Relaxed structures from a DFT study of an O vacancy holding one H in amorphous In-Sn oxide (In:Sn = 9:1)

They can include metastable forms and reference structures, such as a clean host or a free molecule. Learned potentials proposed many of the starting structures, and made any amorphous part.

A periodic cell (In54O93Sn6), relaxed in r2SCAN:
153
Lattice="12.6427 0 0 0 12.6427 0 0 0 12.6427" pbc="T T T"
O 6.096 9.504 0.069
O 1.792 0.018 0.217
O 12.384 5.175 0.174
O 3.599 7.634 0.22
In 1.526 7.438 0.352
O 10.769 1.386 0.509
O 5.475 4.117 0.528
O 9.845 3.993 0.617
Sn 4.008 9.537 0.646
In 10.508 9.408 0.931
O 1.971 9.536 0.92
In 6.725 11.411 0.867
In 1.99 2.05 1.029
In 8.79 1.971 1.033
Sn 10.543 5.855 1.101
O 8.646 8.627 1.095
O 8.533 12.433 1.142
O 11.543 7.658 1.214
O 4.082 1.346 1.318
O 5.901 6.775 1.274
O 4.542 11.362 1.375
In 7.172 5.038 1.638
In 0.914 11.201 1.571
O 0.05 2.925 1.73
O 2.749 3.895 1.796
In 4.737 3.196 2.223
O 7.384 3.019 2.32
O 8.88 6.112 2.342
O 1.447 6.795 2.286
In 0.902 4.752 2.424
O 12.069 12.208 2.607
O 10.077 10.23 2.8
O 7.167 10.6 2.832
In 3.626 0.089 2.901
O 11.521 5.533 2.939
O 4.141 8.946 2.872
O 9.693 1.435 3.002
O 1.8 1.354 3.123
In 11.859 1.555 3.05
O 0.207 9.534 3.098
In 5.025 7.019 3.169
In 8.514 8.801 3.248
In 12.213 7.543 3.339
In 8.864 12.003 3.257
O 5.582 4.975 3.382
O 2.245 11.207 3.448
In 2.203 9.068 3.761
O 7.182 0.575 3.916
O 4.437 1.996 3.934
O 6.634 8.054 3.969
Sn 8.172 2.304 4.109
In 5.619 10.101 4.106
In 9.703 5.784 4.304
In 11.779 10.935 4.293
O 9.48 3.786 4.425
O 10.276 7.775 4.37
O 1.377 4.397 4.457
In 2.561 2.7 4.611
O 4.552 11.9 4.688
O 1.13 7.514 4.847
O 11.959 2.225 5.045
O 9.986 11.703 5.041
O 4.22 6.954 5.277
O 8.323 9.49 5.343
In 5.652 1.003 5.385
O 6.783 2.908 5.51
In 5.901 4.821 5.48
In 2.39 5.876 5.488
O 7.822 5.943 5.658
In 2.537 11.657 5.659
O 3.776 4.238 5.824
O 0.419 11.885 5.845
O 9.09 1.642 5.85
O 2.587 9.504 5.894
O 11.94 9.551 6.031
O 2.329 1.257 6.126
Sn 10.439 3.11 6.103
In 7.154 7.971 6.104
O 5.597 9.585 6.143
O 10.774 5.197 6.271
In 10.02 9.019 6.355
In 0.286 1.283 6.684
In 9.106 12.442 6.821
O 6.938 12.598 6.804
In 0.921 8.483 6.874
O 4.907 1.855 7.236
In 4.173 8.247 7.16
O 1.23 6.346 7.274
O 11.079 0.488 7.518
In 8.943 5.564 7.503
In 5.715 11.136 7.611
O 3.613 11.675 7.554
O 11.887 3.01 7.66
O 9.099 3.509 7.713
O 6.209 4.513 7.678
O 9.025 7.709 7.658
In 12.07 11.303 7.714
In 7.206 2.385 7.754
In 12.302 5.081 7.814
O 6.094 7.433 7.774
In 4.2 3.851 7.855
O 9.821 10.659 7.855
In 3.171 0.985 8.229
O 3.95 5.997 8.391
O 1.016 0.246 8.458
O 2.416 8.478 8.52
O 12.505 9.482 8.586
O 8.714 0.991 8.772
O 2.63 2.95 8.781
O 4.733 9.628 8.772
O 10.986 6.218 9.015
In 10.624 1.841 9.174
Sn 5.975 6.025 9.198
O 6.886 11.118 9.427
O 8.058 5.689 9.496
In 2.251 6.589 9.457
In 2.956 10.545 9.484
O 6.223 1.954 9.586
O 0.819 4.982 9.64
In 8.902 10.364 9.693
In 9.414 7.378 9.865
O 3.116 0.013 10.153
In 7.409 0.447 10.397
O 5.201 4.632 10.426
O 11.565 0.392 10.474
O 10.696 3.492 10.55
In 5.831 9.479 10.52
O 7.893 8.684 10.562
O 10.483 9.131 10.61
Sn 12.418 9.49 10.613
O 1.19 10.816 10.594
In 1.019 0.348 10.683
In 2.368 3.656 10.731
O 5.622 7.305 10.791
In 11.986 5.82 10.85
O 0.586 7.692 11.09
In 8.865 4.385 11.25
O 8.87 11.755 11.18
In 5.74 2.857 11.432
O 2.684 5.652 11.386
O 4.003 10.36 11.387
O 3.722 2.316 11.603
O 0.942 2.387 11.649
O 10.101 6.31 11.689
O 7.887 2.494 11.775
O 6.064 0.129 12.005
In 3.966 0.109 12.115
In 4.673 5.911 12.202
In 10.543 12.307 12.171
O 7.578 5.631 12.289
In 11.718 3.073 12.438
In 7.294 7.7 12.5
O 11.832 10.615 12.529

A periodic cell (HIn54O92Sn6, charge +1), relaxed in r2SCAN:
153
Lattice="12.6427 0 0 0 12.6427 0 0 0 12.6427" pbc="T T T"
O 6.006 9.512 0.042
O 11.796 10.829 0.046
O 1.749 0.05 0.112
O 12.461 5.271 0.062
O 3.459 7.507 0.378
O 5.486 4.145 0.518
O 10.709 1.458 0.588
O 9.894 4.075 0.602
Sn 3.913 9.472 0.646
In 6.664 11.403 0.857
In 8.692 1.98 1.033
In 2.046 2.118 0.976
Sn 10.571 5.934 1.058
O 8.655 8.745 1.125
In 10.535 9.526 1.058
O 8.456 12.454 1.143
O 4.122 1.399 1.27
O 5.934 6.83 1.277
O 11.515 7.727 1.29
O 1.983 9.596 1.292
O 4.46 11.378 1.275
In 0.927 11.373 1.577
O 0.036 2.931 1.69
In 7.204 5.086 1.653
O 2.75 3.987 1.81
O 1.406 6.649 2.042
In 4.762 3.24 2.233
H 2.348 6.783 2.214
O 7.343 3.058 2.32
O 8.926 6.191 2.357
In 0.848 4.616 2.577
O 12.061 12.289 2.633
O 7.13 10.616 2.843
In 3.689 0.132 2.87
In 11.683 1.62 2.944
O 11.574 5.566 2.913
O 4.237 8.952 2.865
O 10.058 10.301 2.9
O 1.879 1.417 3.021
O 9.581 1.438 3.002
In 5.146 7.057 3.199
In 8.535 8.843 3.293
In 8.778 12.028 3.286
O 5.641 5.001 3.381
In 12.198 7.58 3.361
O 0.12 9.576 3.377
O 2.198 11.372 3.463
In 2.23 9.246 3.551
O 7.127 0.609 3.922
O 4.483 1.995 3.916
O 6.718 8.071 4.041
Sn 8.106 2.342 4.125
In 5.63 10.105 4.167
In 9.705 5.816 4.32
In 11.748 11.115 4.324
O 9.467 3.794 4.359
O 10.385 7.8 4.503
In 2.602 2.639 4.616
O 1.387 4.335 4.556
O 1.344 7.435 4.589
O 4.559 11.898 4.674
O 11.909 2.168 4.967
O 9.965 11.776 5.072
O 4.403 6.851 5.328
In 5.643 0.993 5.421
O 8.424 9.515 5.387
O 6.758 2.943 5.545
In 5.942 4.899 5.503
In 2.543 5.804 5.455
In 2.528 11.649 5.634
O 7.893 5.959 5.699
O 2.711 9.504 5.682
O 3.841 4.167 5.811
O 9.045 1.665 5.864
Sn 10.429 3.109 6.037
O 0.375 11.728 5.974
O 2.279 1.177 6.066
O 10.813 5.177 6.161
In 7.262 7.999 6.183
O 5.656 9.566 6.187
In 10.114 9.058 6.43
In 0.229 1.228 6.622
In 1.13 8.402 6.555
O 6.938 12.57 6.816
In 9.111 12.46 6.869
O 12.053 9.352 6.996
O 1.299 6.306 7.128
O 4.875 1.8 7.24
In 4.262 8.188 7.185
In 9.062 5.587 7.548
O 3.563 11.642 7.546
O 11.09 0.467 7.57
O 11.886 3.001 7.564
In 12.361 5.054 7.64
In 5.69 11.134 7.629
In 7.257 2.422 7.746
O 9.161 3.521 7.718
O 6.239 4.528 7.696
O 9.032 7.748 7.677
O 6.172 7.452 7.838
In 4.271 3.818 7.853
O 9.852 10.712 7.898
In 12.107 11.301 7.994
In 3.134 0.956 8.215
O 2.346 8.511 8.339
O 3.968 6.043 8.363
O 1.008 0.478 8.476
O 2.681 2.941 8.723
O 8.706 1.032 8.771
O 10.911 6.101 8.837
O 4.692 9.61 8.773
In 10.613 1.929 9.116
Sn 6.019 6.026 9.222
In 2.175 6.576 9.294
In 2.843 10.465 9.397
O 6.866 11.085 9.432
O 0.836 4.876 9.484
O 8.092 5.706 9.525
O 6.226 1.989 9.565
In 8.919 10.371 9.717
O 0.66 10.691 9.698
In 9.472 7.435 9.846
O 3.003 12.518 10.168
In 7.361 0.427 10.34
O 10.676 9.177 10.258
O 5.22 4.642 10.426
O 11.525 0.574 10.536
O 10.717 3.583 10.544
In 5.782 9.458 10.516
In 0.962 0.433 10.638
In 2.363 3.625 10.636
In 11.887 5.601 10.641
O 7.939 8.708 10.621
O 0.657 7.41 10.718
O 5.633 7.308 10.814
Sn 12.507 9.382 11.067
O 8.844 11.798 11.163
In 8.838 4.438 11.254
O 2.737 5.579 11.316
O 3.766 10.117 11.342
In 5.723 2.857 11.426
O 3.701 2.282 11.538
O 10.162 6.368 11.632
O 0.939 2.45 11.655
O 7.875 2.554 11.782
O 6.018 0.091 11.942
In 3.929 0.107 12.092
In 4.719 5.93 12.212
In 10.469 12.405 12.181
O 7.63 5.705 12.336
In 11.7 3.082 12.428
In 7.332 7.773 12.526
In 1.505 6.807 12.577

A periodic cell (HIn54O92Sn6, charge +1), relaxed in HSE06:
153
Lattice="12.6427 0 0 0 12.6427 0 0 0 12.6427" pbc="T T T"
O 5.992 9.516 0.039
O 1.732 0.065 0.127
O 12.47 5.268 0.054
O 11.735 10.89 0.141
O 3.454 7.516 0.364
O 5.486 4.155 0.533
O 10.662 1.475 0.56
O 9.922 4.095 0.595
Sn 3.89 9.481 0.623
In 6.631 11.403 0.864
In 8.672 1.977 1.041
In 1.998 2.097 1.018
Sn 10.574 5.936 1.062
In 10.526 9.531 1.077
O 8.648 8.751 1.151
O 4.443 11.384 1.249
O 8.397 12.471 1.156
O 4.086 1.407 1.272
O 5.931 6.83 1.281
O 11.469 7.73 1.319
O 1.994 9.634 1.318
In 0.89 11.38 1.57
O 0.008 2.92 1.719
In 7.198 5.086 1.654
O 2.718 3.98 1.75
O 1.392 6.655 1.995
In 4.707 3.261 2.216
H 2.32 6.836 2.173
O 7.385 3.08 2.34
O 8.933 6.153 2.359
In 0.848 4.626 2.549
O 12.098 12.326 2.695
In 3.676 0.142 2.871
O 11.589 5.572 2.905
O 4.223 8.948 2.874
O 10.034 10.318 2.906
O 7.102 10.631 2.862
O 9.585 1.433 3.006
In 11.67 1.637 3.002
O 1.9 1.439 3.05
In 5.149 7.07 3.202
In 8.517 8.874 3.305
In 8.763 12.038 3.285
O 5.612 5.015 3.386
In 12.191 7.587 3.36
O 0.102 9.584 3.389
In 2.216 9.281 3.545
O 2.193 11.397 3.467
O 7.142 0.627 3.942
O 4.493 2.016 3.908
O 6.711 8.082 4.039
Sn 8.124 2.345 4.134
In 5.599 10.105 4.167
In 9.707 5.806 4.313
In 11.738 11.122 4.338
O 9.479 3.79 4.382
O 1.442 4.34 4.501
O 10.382 7.778 4.499
In 2.619 2.636 4.64
O 1.346 7.44 4.566
O 4.556 11.915 4.663
O 11.906 2.176 5.013
O 9.951 11.771 5.072
O 4.373 6.87 5.333
In 5.654 0.995 5.42
In 2.541 5.809 5.437
O 8.425 9.478 5.397
In 5.951 4.876 5.492
O 6.775 2.937 5.554
In 2.517 11.666 5.635
O 7.883 5.955 5.696
O 2.667 9.538 5.661
O 3.848 4.183 5.811
O 9.062 1.661 5.872
O 0.367 11.739 5.992
O 2.26 1.184 6.075
Sn 10.419 3.114 6.062
O 10.81 5.17 6.175
In 7.246 7.982 6.171
O 5.642 9.559 6.179
In 10.1 9.015 6.435
In 1.138 8.387 6.533
In 0.22 1.22 6.66
O 6.936 12.546 6.813
O 12.047 9.333 6.905
In 9.117 12.458 6.872
O 1.279 6.281 7.098
O 4.869 1.796 7.23
In 4.272 8.176 7.189
O 3.565 11.654 7.549
O 11.106 0.426 7.608
O 11.851 2.991 7.591
In 9.06 5.592 7.55
In 5.687 11.121 7.62
O 9.135 3.541 7.698
O 6.235 4.526 7.696
In 12.346 5.042 7.655
O 9.028 7.727 7.685
In 7.273 2.439 7.753
In 4.279 3.818 7.832
O 6.166 7.437 7.826
O 9.842 10.689 7.887
In 12.084 11.24 7.959
In 3.137 0.961 8.222
O 2.379 8.463 8.286
O 3.979 6.012 8.385
O 1.039 0.558 8.51
O 8.721 1.038 8.762
O 2.74 2.944 8.759
O 10.912 6.084 8.848
O 4.691 9.617 8.765
In 10.628 1.9 9.14
Sn 6.031 6.024 9.219
In 2.173 6.539 9.263
In 2.841 10.458 9.384
O 6.877 11.054 9.42
O 0.841 4.848 9.472
O 8.096 5.71 9.529
O 6.274 1.987 9.564
O 0.669 10.618 9.578
In 8.936 10.35 9.722
In 9.482 7.425 9.86
O 10.691 9.161 10.22
O 2.995 12.494 10.194
In 7.346 0.384 10.304
O 5.283 4.667 10.459
In 5.773 9.444 10.512
In 0.985 0.472 10.643
O 11.563 0.592 10.563
O 10.716 3.567 10.555
In 11.902 5.584 10.637
O 7.955 8.705 10.64
In 2.394 3.613 10.659
O 0.688 7.35 10.676
O 5.647 7.311 10.801
Sn 12.54 9.354 11.045
O 8.876 11.822 11.119
In 8.856 4.459 11.278
O 2.772 5.556 11.309
O 3.754 10.041 11.31
In 5.762 2.88 11.414
O 3.768 2.275 11.496
O 10.187 6.362 11.627
O 0.962 2.469 11.685
O 7.867 2.611 11.819
O 6.016 0.053 11.914
In 3.936 0.159 12.095
In 4.739 5.946 12.208
In 10.475 12.423 12.167
In 11.696 3.082 12.441
O 7.663 5.735 12.362
In 1.527 6.773 12.534
In 7.332 7.789 12.546

A periodic cell (HIn54O92Sn6, charge +1), relaxed in r2SCAN:
153
Lattice="12.6427 0 0 0 12.6427 0 0 0 12.6427" pbc="T T T"
O 6.094 9.505 0.045
O 10.727 1.373 0.104
O 12.392 5.177 0.133
O 11.852 10.535 0.124
O 3.563 7.615 0.197
O 1.729 12.625 0.186
In 1.477 7.492 0.372
O 5.465 4.098 0.512
O 9.85 3.987 0.569
Sn 4.023 9.495 0.645
In 8.833 1.927 0.924
In 6.75 11.384 0.884
In 1.99 2.026 0.976
Sn 10.563 5.836 1.095
O 8.641 8.689 1.135
In 10.558 9.34 1.147
O 2.007 9.521 1.12
O 8.64 12.337 1.075
O 11.611 7.61 1.241
O 4.058 1.317 1.283
O 5.903 6.779 1.264
O 4.517 11.346 1.339
O 0.036 2.89 1.642
In 7.177 5.016 1.62
In 0.883 11.206 1.635
O 2.737 3.878 1.701
O 7.433 2.988 2.237
In 4.709 3.19 2.193
O 8.89 6.125 2.301
O 1.466 6.773 2.285
In 0.908 4.73 2.359
O 12.04 12.2 2.675
O 7.168 10.629 2.847
In 3.621 0.078 2.883
O 9.771 1.448 2.877
O 11.534 5.506 2.931
O 4.196 8.947 2.872
O 10.08 10.232 2.926
O 1.77 1.369 3.092
In 11.968 1.558 3.07
In 5.067 7.013 3.172
O 0.167 9.534 3.201
In 8.948 12.025 3.245
In 8.492 8.844 3.292
O 5.62 4.955 3.354
In 12.265 7.49 3.387
O 2.209 11.252 3.486
In 2.23 9.096 3.696
O 7.254 0.579 3.852
O 4.429 1.98 3.892
Sn 8.232 2.314 4.022
O 6.663 8.048 3.997
In 5.626 10.104 4.123
O 9.506 3.833 4.303
In 9.674 5.848 4.279
O 1.413 4.401 4.391
O 10.324 7.811 4.388
In 11.842 10.963 4.428
In 2.56 2.686 4.607
O 4.561 11.907 4.664
O 1.208 7.542 4.837
O 12.047 2.275 5.019
O 10.028 11.718 5.084
In 5.697 0.995 5.308
O 4.282 6.922 5.27
In 2.427 5.872 5.431
O 8.343 9.521 5.372
O 6.833 2.886 5.451
In 5.95 4.805 5.453
O 9.229 1.666 5.722
O 7.854 5.946 5.666
In 2.526 11.689 5.676
O 3.803 4.227 5.764
O 2.663 9.542 5.844
Sn 10.494 3.204 5.955
O 0.396 11.931 5.987
O 2.323 1.267 6.131
In 7.209 7.98 6.132
O 10.777 5.271 6.205
O 5.642 9.586 6.15
O 12.011 9.557 6.327
In 10.054 9.082 6.363
In 0.283 1.364 6.731
O 6.949 12.591 6.739
In 9.126 12.518 6.806
In 1.065 8.519 6.856
In 4.258 8.212 7.123
O 4.911 1.851 7.174
O 1.286 6.345 7.228
In 9.008 5.611 7.509
O 11.889 3.135 7.559
O 9.116 3.526 7.625
In 5.725 11.154 7.6
O 3.607 11.697 7.56
O 11.05 0.635 7.664
In 7.065 2.377 7.743
O 6.231 4.467 7.664
O 9.038 7.766 7.661
In 4.191 3.854 7.789
In 12.328 5.165 7.772
O 6.138 7.402 7.778
O 9.91 10.748 7.851
In 12.066 11.454 7.961
In 3.185 0.985 8.265
O 4.008 5.932 8.387
O 2.54 8.353 8.451
O 1.004 0.516 8.554
O 8.572 1.085 8.682
O 4.748 9.638 8.743
O 2.667 2.954 8.771
O 0.698 10.065 8.83
In 10.336 2.22 8.91
O 10.971 6.221 8.98
Sn 6.009 5.995 9.199
In 2.313 6.536 9.447
In 2.882 10.427 9.377
O 6.917 11.098 9.4
O 8.094 5.702 9.481
O 6.065 1.861 9.589
O 0.803 5.017 9.63
In 8.963 10.38 9.661
In 9.46 7.428 9.869
O 2.987 12.466 10.17
O 10.698 9.184 10.309
In 7.373 0.449 10.377
O 10.627 3.509 10.488
O 5.274 4.625 10.457
In 5.842 9.472 10.493
O 11.944 11.855 10.479
O 7.981 8.732 10.617
In 1.013 0.429 10.7
In 2.349 3.649 10.701
In 12.033 5.987 10.839
O 5.666 7.312 10.771
Sn 12.538 9.792 10.762
O 8.956 11.886 11.012
O 0.584 7.77 11.11
In 8.831 4.418 11.239
O 2.73 5.606 11.346
H 1.486 10.272 11.308
In 5.68 2.815 11.433
O 3.932 10.265 11.352
O 3.644 2.221 11.557
O 0.871 2.374 11.554
O 7.845 2.497 11.714
O 10.121 6.349 11.687
O 6.063 0.064 12.009
In 3.956 0.011 12.103
In 4.693 5.92 12.191
In 10.55 12.125 12.201
O 7.585 5.659 12.296
In 11.701 3.134 12.371
In 7.328 7.721 12.52

A periodic cell (HIn54O92Sn6, charge +1), relaxed in HSE06:
153
Lattice="12.6427 0 0 0 12.6427 0 0 0 12.6427" pbc="T T T"
O 6.088 9.516 0.025
O 10.715 1.38 0.131
O 12.375 5.157 0.131
O 3.577 7.628 0.213
O 11.788 10.558 0.159
O 1.717 12.633 0.203
In 1.507 7.549 0.378
O 5.464 4.112 0.521
O 9.864 3.989 0.558
Sn 4.025 9.517 0.617
In 8.83 1.946 0.933
In 6.737 11.387 0.875
In 1.932 2.002 1.013
Sn 10.557 5.825 1.097
In 10.514 9.335 1.145
O 8.604 12.359 1.079
O 8.609 8.684 1.164
O 2.022 9.542 1.153
O 4.02 1.334 1.281
O 5.906 6.781 1.261
O 11.55 7.612 1.268
O 4.51 11.361 1.305
O 2.693 3.877 1.61
In 7.171 5.018 1.619
In 0.876 11.221 1.641
O 0.009 2.878 1.655
In 4.637 3.223 2.166
O 1.428 6.77 2.243
O 7.486 3.016 2.256
In 0.897 4.732 2.323
O 8.898 6.09 2.311
O 12.069 12.223 2.706
In 3.62 0.092 2.876
O 9.77 1.442 2.889
O 11.54 5.504 2.926
O 4.199 8.957 2.875
O 10.059 10.244 2.917
O 7.147 10.644 2.853
O 1.786 1.379 3.108
In 11.936 1.574 3.092
In 5.083 7.033 3.17
O 0.165 9.545 3.238
In 8.929 12.035 3.236
In 8.484 8.871 3.311
O 5.594 4.971 3.353
In 12.267 7.493 3.362
O 2.217 11.27 3.481
In 2.237 9.124 3.687
O 7.267 0.597 3.861
O 4.438 2.004 3.874
Sn 8.251 2.317 4.031
O 6.664 8.065 4.002
In 5.608 10.114 4.118
O 9.515 3.832 4.337
O 1.479 4.39 4.326
In 9.693 5.84 4.274
O 10.352 7.793 4.404
In 11.823 10.98 4.418
In 2.574 2.669 4.624
O 4.557 11.926 4.648
O 1.23 7.531 4.793
O 12.039 2.27 5.041
O 10.018 11.717 5.072
In 5.705 0.998 5.299
O 4.248 6.946 5.255
In 5.961 4.776 5.432
In 2.437 5.851 5.401
O 8.376 9.476 5.39
O 6.847 2.876 5.454
O 9.24 1.662 5.735
O 7.843 5.94 5.656
In 2.521 11.694 5.673
O 3.822 4.225 5.765
O 2.647 9.558 5.819
Sn 10.491 3.2 5.978
O 0.387 11.905 5.988
O 2.298 1.261 6.133
In 7.205 7.969 6.124
O 5.644 9.593 6.136
O 10.758 5.255 6.242
In 10.071 9.029 6.388
O 12.022 9.524 6.439
In 0.261 1.336 6.745
O 6.944 12.561 6.718
In 1.083 8.448 6.781
In 9.127 12.501 6.801
In 4.258 8.223 7.096
O 4.918 1.839 7.171
O 1.267 6.277 7.173
In 8.971 5.588 7.497
O 11.87 3.117 7.573
O 9.107 3.511 7.635
In 5.714 11.149 7.589
O 3.607 11.714 7.557
O 11.062 0.587 7.684
In 7.08 2.376 7.738
O 6.246 4.464 7.651
O 9.049 7.726 7.665
In 4.217 3.839 7.775
In 12.307 5.147 7.809
O 6.128 7.404 7.76
O 9.897 10.726 7.848
In 12.068 11.389 7.933
In 3.166 0.99 8.263
O 4.039 5.902 8.376
O 2.51 8.312 8.385
O 1.019 0.544 8.562
O 8.57 1.053 8.659
O 4.72 9.634 8.721
O 2.715 2.963 8.793
In 10.321 2.184 8.904
O 0.745 10.143 8.932
O 11.01 6.24 9.021
Sn 6.024 6 9.183
In 2.34 6.491 9.383
In 2.879 10.437 9.373
O 6.906 11.069 9.388
O 8.101 5.703 9.473
O 6.126 1.885 9.585
O 0.809 5.038 9.641
In 8.965 10.371 9.665
In 9.477 7.418 9.869
O 2.984 12.465 10.19
O 10.712 9.203 10.301
In 7.353 0.416 10.351
O 10.596 3.445 10.489
O 5.337 4.656 10.471
In 5.827 9.457 10.472
O 11.938 11.893 10.533
O 8 8.721 10.614
In 1.014 0.43 10.697
In 2.383 3.639 10.725
O 5.679 7.318 10.75
Sn 12.525 9.835 10.81
In 12.069 6.036 10.869
O 8.944 11.884 11.002
In 8.848 4.426 11.25
O 0.558 7.814 11.18
O 2.779 5.606 11.29
O 3.912 10.198 11.313
In 5.727 2.851 11.418
H 1.433 10.299 11.437
O 3.721 2.229 11.513
O 0.895 2.374 11.566
O 7.844 2.528 11.743
O 10.137 6.345 11.688
O 6.055 0.036 11.982
In 3.96 0.083 12.099
In 4.708 5.938 12.175
In 10.527 12.153 12.194
O 7.615 5.676 12.312
In 11.697 3.126 12.358
In 7.325 7.728 12.521

A periodic cell (HIn54O92Sn6, charge +1), relaxed in r2SCAN:
153
Lattice="12.6427 0 0 0 12.6427 0 0 0 12.6427" pbc="T T T"
O 11.762 10.793 0.046
O 12.422 5.232 0.105
In 1.563 6.865 0.119
O 1.743 12.63 0.108
O 3.545 7.566 0.225
O 5.499 4.132 0.503
O 10.727 1.458 0.606
O 9.848 4.05 0.621
Sn 3.96 9.438 0.737
In 6.696 11.341 0.8
In 8.698 1.986 1.037
In 1.998 2.07 1.026
In 10.441 9.537 1.035
Sn 10.54 5.906 1.064
O 8.512 8.868 1.097
O 8.449 12.45 1.133
O 11.396 7.737 1.241
O 4.103 1.365 1.26
O 5.923 6.837 1.282
O 1.988 9.557 1.269
O 4.503 11.348 1.267
In 0.916 11.323 1.633
O 0.053 2.953 1.733
In 7.196 5.081 1.662
O 2.761 3.912 1.821
O 1.367 6.738 2.148
In 4.766 3.211 2.208
O 7.328 3.048 2.324
O 8.881 6.242 2.358
In 0.89 4.723 2.516
O 12.043 12.283 2.638
O 7.093 10.605 2.834
In 3.702 0.084 2.861
In 11.676 1.623 2.945
O 11.499 5.538 2.909
O 4.237 8.932 2.864
O 10.014 10.284 2.899
O 1.868 1.315 3.03
O 9.569 1.436 3.004
In 5.104 7.026 3.207
In 12.232 7.546 3.258
In 8.502 8.812 3.296
O 0.107 9.574 3.319
In 8.745 12.019 3.276
O 5.629 4.987 3.369
O 2.241 11.273 3.441
In 2.198 9.108 3.529
O 7.115 0.607 3.931
O 4.462 1.979 3.896
Sn 8.099 2.337 4.13
O 6.673 8.067 4.062
In 5.618 10.085 4.188
In 9.731 5.821 4.309
In 11.711 11.077 4.305
O 9.438 3.804 4.384
O 1.37 4.326 4.514
O 10.403 7.807 4.472
In 2.568 2.628 4.567
O 1.272 7.428 4.67
O 4.562 11.884 4.682
O 11.894 2.158 4.969
O 9.943 11.774 5.055
In 5.613 1.005 5.411
In 2.51 5.797 5.43
O 4.397 6.839 5.353
O 8.408 9.491 5.392
O 6.743 2.939 5.545
In 5.925 4.891 5.487
In 2.509 11.609 5.59
O 7.875 5.964 5.713
O 2.716 9.463 5.688
O 3.822 4.165 5.797
O 9.034 1.668 5.875
O 0.361 11.705 5.947
O 2.272 1.162 6.035
Sn 10.432 3.107 6.042
O 10.823 5.172 6.177
In 7.245 7.988 6.21
O 5.638 9.566 6.229
In 10.126 9.015 6.39
In 0.228 1.212 6.603
In 1.123 8.371 6.586
O 6.929 12.621 6.828
In 9.116 12.453 6.861
O 12.049 9.329 7.004
O 4.853 1.813 7.234
O 1.336 6.278 7.174
In 4.245 8.184 7.214
In 9.078 5.569 7.535
O 3.557 11.646 7.509
O 11.098 0.464 7.56
O 11.897 2.992 7.568
In 5.686 11.164 7.621
In 7.272 2.385 7.718
O 9.164 3.504 7.729
O 6.22 4.544 7.677
In 12.39 5.035 7.669
O 9.055 7.723 7.671
In 4.247 3.834 7.837
O 9.883 10.698 7.853
O 6.193 7.564 7.953
In 12.098 11.284 7.964
In 3.118 0.978 8.184
O 3.987 6.092 8.389
O 2.349 8.517 8.368
O 1.016 0.471 8.463
O 2.673 2.959 8.738
O 8.738 0.998 8.774
O 10.952 6.077 8.864
O 4.655 9.684 8.878
In 10.63 1.924 9.12
Sn 6.041 5.996 9.203
In 2.783 10.526 9.282
O 6.98 11.032 9.334
In 2.196 6.584 9.375
O 6.262 1.966 9.54
O 0.861 4.884 9.527
O 8.107 5.681 9.512
In 9.038 10.378 9.703
O 0.646 10.697 9.679
In 9.522 7.397 9.826
O 3.016 12.529 10.144
O 10.735 9.138 10.219
In 7.39 0.399 10.326
In 6.032 9.321 10.316
O 5.203 4.631 10.402
O 11.528 0.552 10.533
In 0.964 0.44 10.631
O 10.738 3.561 10.563
O 8.053 8.696 10.635
In 2.382 3.622 10.672
In 11.936 5.623 10.694
O 5.715 7.264 10.809
O 0.703 7.414 10.845
Sn 12.526 9.38 11.079
In 8.859 4.423 11.25
O 8.86 11.761 11.179
In 5.762 2.866 11.388
O 2.724 5.565 11.393
O 3.759 2.274 11.498
O 3.241 10.19 11.493
O 10.153 6.333 11.625
O 0.961 2.425 11.682
O 7.887 2.524 11.769
H 2.37 10.442 11.84
O 6.017 0.002 11.879
In 3.94 0.164 12.08
In 4.723 5.908 12.203
In 10.483 12.411 12.195
O 7.632 5.681 12.339
In 11.715 3.094 12.46
In 7.307 7.742 12.52
O 5.907 9.535 12.471
